r2SCAN meta-GGA gives Mo1 Rh1 Ta1 W1 in #99 a heat of formation of -0.10 eV per atom.

HSE06 hybrid DFT gives As1 Br2 F1 Sr3 in #123 a heat of formation of -2.22 eV per atom.

DFT-LDA predicts that As1 Rh1 Te1 in #31 has a heat of formation of -0.47 eV per atom.

GGA-PBEsol predicts that Pb2 S1 Se2 Zn1 in #44 has a heat of formation of -0.45 eV per atom.

r2SCAN meta-GGA predicts that Ga1 Ge1 K1 S3 Se1 in #1 has a heat of formation of -0.85 eV per atom.

r2SCAN meta-GGA gives ZrMo2CN2 in Imm2 a heat of formation of -0.67 eV per atom.

HSE06 hybrid DFT gives ordered In0.75Al0.25As0.25Sb0.75 in #8 a heat of formation of -0.26 eV per atom.

MACE-MPA-0 (machine-learned potential) predicts that BaNi3Cu2 in P6/mmm has a heat of formation of 0.05 eV per atom.